Simulation summary

Task: estimate the r2SCAN+rVV10//rev-vdW-DF2 result for adsorbed SiCl₃ on the Mo–Si-terminated t-MoSi₂(110) surface (t = tetragonal) (remark: the same calculation in rev-vdW-DF2 missed its lab check).
Answer: formation energy relative to HCl(g), SiH₄(g) and H₂(g) -3.94 eV

Task: estimate the RPBE//rev-vdW-DF2 result for CH₃C(C)CH on W(110) (remark: the same calculation in rev-vdW-DF2 missed its lab check).
Answer: E_f (vs. CH₄(g), H₂(g)) 3.51 eV

Q: What does RPBE//rev-vdW-DF2 give for Al(CH₃) on Rh(211) (remark: the same calculation in rev-vdW-DF2 missed its lab check)?
A: The E_form (ref. Al(s), CH₄(g), H₂(g)) is -1.48 eV.

Task: estimate the optB88-vdW//rev-vdW-DF2 result for CCF₂ on Ir(111) (remark: the same calculation in rev-vdW-DF2 missed its lab check).
Answer: formation energy relative to CH₄(g), HF(g) and H₂(g) 3.01 eV

Task: estimate the RPBE//rev-vdW-DF2 result for SiFI(ads) on NbSi₂(101̄2) with Si termination (remark: the same calculation in rev-vdW-DF2 missed its lab check; some starts fell apart, so it may be short-lived).
Answer: E_form using HF, SiH₄, HI and H₂ gases as references -1.74 eV

Task: estimate the optB88-vdW//rev-vdW-DF2 result for CH₃CHCH(ads) on Mo₅Si₃(110) with Si termination (remark: the same calculation in rev-vdW-DF2 missed its lab check).
Answer: E_f (vs. CH₄(g), H₂(g)) 2.04 eV

Q: What does HSE06 give for near-interfacial H_i defect in an a-HfO₂/a-InGaZnO₄ stack (amorphous HfO₂ layer, 5.2 Å away from interface 1, bonded to 1 oxygen when the charge is +1 and to 2 hafnium when it is -1, Fermi level at the top of the valence band of amorphous InGaZnO₄, with respect to H₂ molecules) (remark: one site in one model; not converged with the cell's size; not checked against measurements)?
A: The formation energy of the -1 charge state is 4.30 eV.

Task: estimate the optB88-vdW//rev-vdW-DF2 result for CCCCC adspecies on the Si-terminated (011) surface of IrSi (cell axes b < a < c) (remark: the same calculation in rev-vdW-DF2 missed its lab check).
Answer: E_f (vs. CH₄(g), H₂(g)) 10.22 eV

Q: What does rev-vdW-DF2 give for MoO₂NCl/β-Mo₂N(001) (mixed Mo/N termination) (remark: this method missed its lab check)?
A: The formation energy relative to Mo(s), HCl(g), NH₃(g), H₂O(g) and H₂(g) is -3.77 eV.

Task: estimate the rev-vdW-DF2 result for CH₃C(CH)(CH₃)NH₂ on Ni(111) (remark: this method missed its lab check).
Answer: formation energy relative to CH₄(g), NH₃(g) and H₂(g) 2.31 eV

Q: What does rev-vdW-DF2 give for CH3NH adsorbed on Si-terminated C49-TiSi2(021) (axes a < c < b) (remark: this method missed its lab check)?
A: The formation energy relative to CH₄(g), NH₃(g) and H₂(g) is -0.49 eV.

Q: What does rev-vdW-DF2 give for HCO on Mo(110) with preadsorbed ethylbenzene (1.7 molecules/nm²) (1.75 nm² cell, PhEt: ethylbenzene) (remark: this method missed its lab check on clean surfaces; the search may have missed a lower arrangement of the layer)?
A: The formation energy relative to CH₄(g), H₂O(g) and H₂(g) is 0.18 eV.

Q: What does HSE06 give for F on O's site in amorphous In-Ga-Zn oxide (In:Ga:Zn = 2:1:1) (at an O site originally bonded to Zn at 1.97 Å, In at 2.16 Å, In at 2.18 Å, In at 2.26 Å, Fermi level at the conduction band minimum, against ½F2 and ½O2) (remark: a learned potential made the glass; not checked against measurements; one site in one model)?
A: The energy required to form the defect in charge state +1 is -1.25 eV and the energy required to form the defect in charge state -1 is 0.28 eV.

Q: What does HISS give for N occupying the oxygen site in amorphous 3:1:2 In-Ga-Zn oxide (O site, originally CN = 3 with r(O–Zn) = 1.93, 1.94 Å and r(O–In) = 2.05 Å, E_C − E_F = 0, w.r.t. ½N₂ and ½O₂) (remark: a learned potential made the glass; not checked against measurements, and a related check on crystals missed; a single hole may be bound too weakly; one site in one model)?
A: The energy required to form the defect in charge state 0 is 4.64 eV.

Task: estimate the RPBE//rev-vdW-DF2 result for atomic Al adsorbed on Al/Ni-terminated NiAl(110) (remark: the same calculation in rev-vdW-DF2 missed its lab check).
Answer: formation energy referenced to solid Al 0.33 eV

Q: What does HISS give for N on O's site in amorphous In-Ga-Zn oxide (In:Ga:Zn = 1:4:1) (at an O site originally bonded to Ga at 1.83 Å, Ga at 1.87 Å, Ga at 1.97 Å, Fermi level at the conduction band minimum, against ½N2 and ½O2) (remark: a learned potential made the glass; not checked against measurements, and a related check on crystals missed; a single hole may be bound too weakly; one site in one model)?
A: The energy required to form the defect in charge state 0 is 5.10 eV.

Task: estimate the HSE06 result for V_O near the a-Al₂O₃/a-SiO₂ interface (depth 1.2 Å from interface 2 into amorphous Al₂O₃, site bonded to 2 Al, E_F at VBM(a-Al₂O₃), relative to gas-phase O₂ molecules) (remark: one site in one model; includes a wider rearrangement of the stack; not converged with the cell's size; a lower structure may be missing; not checked against measurements).
Answer: formation energy of the +2 charge state 0.31 eV

Task: estimate the r²SCAN result for O at an interstitial site in a-InGaZnO₄ (at a site where it rests at charge 0 as a peroxide ion, with O bonded to Ga at 1.95 Å, In at 2.29 Å, and O bonded to Ga at 1.90 Å, Zn at 1.97 Å, Fermi level at the conduction band minimum, against ½O2) (remark: a learned potential made the glass; not checked against measurements, and a related check on crystals missed; a single hole may be bound too weakly; one site in one model).
Answer: energy required to form the defect in charge state -1 0.42 eV

Task: estimate the r2SCAN+rVV10//rev-vdW-DF2 result for Rh(PF₃)₂ on Si-terminated RhSi(011) in the MnP structure, indexed with b < a < c (remark: the same calculation in rev-vdW-DF2 missed its lab check).
Answer: formation energy relative to Rh(s), HF(g), PH₃(g) and H₂(g) -6.40 eV

Q: What does optB88-vdW//rev-vdW-DF2 give for Al(CH3CH(CH2)CH3)Br adsorbed on Al-terminated γ-TiAl(110) (remark: the same calculation in rev-vdW-DF2 missed its lab check)?
A: The formation energy relative to Al(s), HBr(g), CH₄(g) and H₂(g) is -0.20 eV.

Task: estimate the r²SCAN result for an O vacancy near the interface of Al2O3 on Al0.25Ga0.75N(0001) (2.7 Å into the amorphous Al2O3 from interface 1, the Ga face, (0001), of Al0.25Ga0.75N against Al2O3, at a site bonded to 4 Al, Fermi level at the VBM of Al0.25Ga0.75N, against O2 molecules) (remark: one site in one model; includes a wider rearrangement of the stack; not checked against measurements).
Answer: formation energy of the 0 charge state 5.96 eV

Task: estimate the rev-vdW-DF2 result for CH₃N(C)CH₂CNCH₂ on Co(0001) (remark: this method missed its lab check).
Answer: formation energy relative to CH₄(g), NH₃(g) and H₂(g) 5.84 eV

Q: What does HISS give for a missing O atom near the interface of SiO₂ with 4H-SiC(11̄00) (5.5 Å into the amorphous SiO2 from interface 2, at a site bonded to 2 Si, Fermi level at the VBM of 4H-SiC, against O2 molecules) (remark: one site in one model; not checked against measurements)?
A: The formation energy of the +2 charge state is 4.18 eV, the formation energy of the +1 charge state is 5.62 eV and the formation energy of the 0 charge state is 5.85 eV.

Task: estimate the HISS result for interstitial O in amorphous In-Ga oxide (In:Ga = 2:1) (at a site where it rests at charge 0 as a peroxide ion, with O bonded to In at 2.14 Å, In at 2.15 Å, and O bonded to In at 2.27 Å, In at 2.28 Å, In at 2.63 Å, Fermi level at the conduction band minimum, against ½O2) (remark: a learned potential made the glass; not checked against measurements, and a related check on crystals missed; one site in one model).
Answer: energy required to form the defect in charge state -2 -1.46 eV

Q: What does RPBE//rev-vdW-DF2 give for cyclo[C(CHC)CHCHCHCH] adsorbed on Ru(0001) precovered with 2.0 CN per nm² (cell cross-section 1.02 nm^2) (remark: the same calculation in rev-vdW-DF2 missed its lab check on clean surfaces)?
A: The E_f (vs. CH₄(g), H₂(g)) is 8.26 eV and the E_ads − E_ads(clean surface), positive if weaker is 0.03 eV.

Q: What does HSE06 give for self-trapped holes (a peroxide at charge +2) in amorphous In-Ga-Zn oxide (In:Ga:Zn = 1:3:2) (on atoms within a few Å of an O site at the top of the valence band, originally bonded to Ga at 1.82 Å, Zn at 1.91 Å, Zn at 2.07 Å, Fermi level at the conduction band minimum, against the perfect film) (remark: a learned potential made the glass; not checked against measurements, and a related check on crystals missed; one site in one model)?
A: The energy required to form the defect in charge state +2 is 4.24 eV.

Task: estimate the HSE06 result for F interstitial in an amorphous Ga-Zn mixed oxide (Ga:Zn = 1:1 by moles of metal) (fluoride site at q = -1, F–Zn bond lengths 1.96 and 2.09 Å, Fermi level at the CBM, referenced to ½F₂) (remark: a learned potential made the glass; not checked against measurements; one site in one model).
Answer: energy required to form the defect in charge state -1 -3.49 eV

Task: estimate the HISS result for O at an interstitial site in a-Ga₂O₃ (site that forms a peroxide in charge state 0, with O–Ga bond lengths of 1.86 and 2.16 Å for one O and 1.90 and 2.16 Å for the other, E_F at the CBM, referenced to ½O₂) (remark: a learned potential made the glass; not checked against measurements, and a related check on crystals missed; a single hole may be bound too weakly; one site in one model).
Answer: energy required to form the defect in charge state -1 -0.21 eV

Q: What does HSE06 give for the F-for-O substitution in amorphous In-Ga oxide with 1 In to every 2 Ga (O site with O–Ga bonds of 1.86, 1.87 and 2.06 Å before defect formation, ε_F at the CBM, μ = ½E(F₂) and ½E(O₂)) (remark: a learned potential made the glass; not checked against measurements; one site in one model)?
A: The energy required to form the defect in charge state +1 is -0.71 eV.

Q: What does r²SCAN give for O vacancy near the amorphous SiO₂/amorphous InGaZnO₄ interface (model 2) (0.5 Å from interface 1 in a-InGaZnO₄, coordinated by 1 In, 1 Si and 1 Zn, E_F at the a-InGaZnO₄ VBM, chemical potential referenced to O₂ molecules) (remark: one site in one model; includes a wider rearrangement of the stack; not converged with the cell's size; a lower structure may be missing; not checked against measurements)?
A: The formation energy of the +2 charge state is 1.22 eV.

Q: What does r²SCAN give for self-trapped holes (a peroxide at charge +2) in amorphous In-Zn oxide (In:Zn = 1:3) (on atoms within a few Å of an O site at the top of the valence band, originally bonded to Zn at 1.93 Å, Zn at 1.96 Å, Zn at 1.97 Å, Zn at 2.01 Å, Fermi level at the conduction band minimum, against the perfect film) (remark: a learned potential made the glass; not checked against measurements, and a related check on crystals missed; one site in one model; the holes would rather be in the valence band)?
A: The energy required to form the defect in charge state +2 is 2.47 eV.

Task: estimate the r2SCAN+rVV10//rev-vdW-DF2 result for CCHCC on Cu(111) (remark: the same calculation in rev-vdW-DF2 missed its lab check).
Answer: E_f (vs. CH₄(g), H₂(g)) 8.31 eV